{"formula": "orthorhombic GaBPAs", "sg": "Pmm2, orthorhombic", "xc": "HSE06 hybrid DFT", "calculated lowest direct bandgap [eV]": 1.114}